First-principles data

β-gallium sesquioxide (space group No. 12), Re dopant on a Ga site, Ga site type: 6 × O at mean 2.00 Å, spin polarization 2 μB at q = +2 and 3 μB at q = +1 / HISS + one-dimensional multiphonon theory with HSE06 coupling (remark: the carrier changes its orbital on the way; other routes probably dominate; such values missed their lab check badly, and real capture can be far faster) / electron capture cross-section σn at 300 K via direct multiphonon emission, defect charge q = +2 before capture 1.8e-23 cm²